Within rVV10, a neutral Se vacancy defect (Vac_{Se}) (site 3 of 6) in NbMo₃Se₆Te₂ (P3m1) (periodic cell with 36 atoms) is found to have a density of states within about 0.4 eV of the Fermi level of 0.360 states/eV per atom. In at the Sn position (In_{Sn}) (site 2 of 4) in ordered Sn₀.₄Si₀.₁Ge₀.₅ (Cm) (site fraction 1/12) was studied in r2SCAN, where its density of states within about 0.4 eV of the Fermi level equals 0.115 states/eV per atom. Within WC, In at the Mg position (In_{Mg}) in MgTi₂Sn (P4/mmm) (site fraction 1/8) is found to have a density of states within about 0.4 eV of the Fermi level of 1.017 states/eV per atom. Within PBEsol, a neutral Ba vacancy defect (Vac_{Ba}) (14-fold site) in Ba₃Al₅ (P6₃/mmc) (periodic cell with 32 atoms) is found to have a density of states within about 0.4 eV of the Fermi level of 0.540 states/eV per atom. TiZnIn₂ (P4/mmm) was studied in GAM, where its density of states within about 0.4 eV of the Fermi level equals 0.449 states/eV per atom. Zn at the Ni position (Zn_{Ni}) (site 5 of 6) in Ni₁₅Sn₄Sb (P4/mmm) (dopant: Zn, 3.33%) was studied in LDA (remark: doubtful: the average over energy may be far from the value at the Fermi level itself, and can even change the other way), where its density of states within about 0.4 eV of the Fermi level equals 0.625 states/eV per atom. Within HSE06, a neutral Pd-on-Al antisite in RhPdNiAl (F-43m) (32-atom cell) (remark: doubtful: the run may have ended in a false, metastable or unconverged electronic or spin state) is found to have a density of states within about 0.4 eV of the Fermi level of 0.315 states/eV per atom, a spin polarisation near the Fermi level of -45.40 %, a net spin moment of the cell of 13.28 μB and a largest spin moment on one atom of 1.403 μB. Within LAK, Nb₄B₂SnP (P6̄m2) is found to have a density of states within about 0.4 eV of the Fermi level of 0.344 states/eV per atom. Au at the Rh position (Au_{Rh}) in TiRh₃ (P6₃/mmc) (site fraction 1/18) was studied in r2SCAN+rVV10, where its density of states within about 0.4 eV of the Fermi level equals 0.802 states/eV per atom. Within r2SCAN, Sr3Cu2O5 (Immm) is found to have a density of states within about 0.4 eV of the Fermi level of 0.190 states/eV per atom. Within r2SCAN, a neutral N interstitial (Nᵢ) in ZrIrPt₂ (P4/mmm) (periodic cell with 32 atoms) is found to have a density of states within about 0.4 eV of the Fermi level of 0.472 states/eV per atom. Within SG4, Ge substituting for Ni in CuAl2-type Ta2Ni (I4/mcm) (1 in 8) is found to have a density of states within about 0.4 eV of the Fermi level of 0.888 states/eV per atom. BaMnAlIn₂ (P4/mmm) was studied in r2SCAN-L, where its density of states within about 0.4 eV of the Fermi level equals 0.508 states/eV per atom. Within LDA+SOC, 1T-NbS₂ is found to have a density of states within about 0.4 eV of the Fermi level of 0.533 states/eV per atom. Bi at the Hf position (Bi_{Hf}) in ScHfN₂ (P4/mmm) (site fraction 1/8) was studied in r2SCAN+SOC, where its density of states within about 0.4 eV of the Fermi level equals 0.210 states/eV per atom. Within HSE06, Y₉Sn₃PTe₅ (C2) (widely separated impurity pair) is found to have a density of states within about 0.4 eV of the Fermi level of 0.227 states/eV per atom. A neutral vanadium vacancy defect (Va_{V}) in Hf₂NbVN₄ (Cm) (periodic cell with 32 atoms) was studied in r2SCAN, where its density of states within about 0.4 eV of the Fermi level equals 0.246 states/eV per atom. Within WC, fluorite-type CoSi₂ is found to have a density of states within about 0.4 eV of the Fermi level of 0.370 states/eV per atom. Cr at the Mo position (Cr_{Mo}) in NbMoGe₄ (C2/m) (site fraction 1/6) was studied in r2SCAN, where its density of states within about 0.4 eV of the Fermi level equals 0.318 states/eV per atom. Within GFN1-xTB (tight binding), neutral S on the Se site (S_{Se}) (site 2 of 3) in TaW₃S₂Se₆ (P6̄m2) (periodic cell with 48 atoms) is found to have a density of states within about 0.4 eV of the Fermi level of 0.265 states/eV per atom. Sc₂CuAg₃ (P4mm) was studied in HSEsol, where its density of states within about 0.4 eV of the Fermi level equals 0.299 states/eV per atom. Sr₃HfAl₂O₉ (P3̄m1) was studied in PBEsol, where its density of states within about 0.4 eV of the Fermi level equals 0.587 states/eV per atom. Mg₄IrCu₃ (P4/mmm) was studied in TPSS, where its density of states within about 0.4 eV of the Fermi level equals 0.377 states/eV per atom. Within HSE06, Mn at the Fe position (Mn_{Fe}) in Zr₅FeSb₃ (P6₃/mcm) (site fraction 1/4) is found to have a density of states within about 0.4 eV of the Fermi level of 0.504 states/eV per atom, a spin polarisation near the Fermi level of -0.55 %, a net spin moment of the cell of 11.19 μB and a largest spin moment on one atom of 4.408 μB.